DFT results

- AgPd2AuSn2 (P-3m1), (10-10) surface, 16.1 Å film: r²SCAN (remark: doubtful: it includes the strain energy of another functional's geometry) E$_{surf}$ 0.64 J/m2